Compound; Space group; System; Functional; Result
monoclinic SrNiGe2; P2/m, #10; -; AM05; average DOS within approximately ±0.4 eV of the Fermi level 0.512 states/eV per atom
tetragonal Ti5Te4; I4/m, #87; substitutional zirconium impurity at the titanium site (7-fold site), site fraction 1/15; PBEsol; average DOS within approximately ±0.4 eV of the Fermi level 0.822 states/eV per atom
monoclinic ZrTi2SnSe8; C2/m, #12; neutral selenium vacancy (next to 1 Sn, 1 Ti and 1 Zr), periodic cell with 36 atoms; HSE12s; average DOS within approximately ±0.4 eV of the Fermi level 0.066 states/eV per atom
antiperovskite Co3PdN; -; substitutional indium impurity at the palladium site, site fraction 1/8; PBEsol; "average DOS within approximately ±0.4 eV of the Fermi level 1.062 states/eV per atom; spin polarization near EF -60.53 %; total spin magnetic moment of the cell 36.9 μB; largest atomic spin magnetic moment 1.477 μB"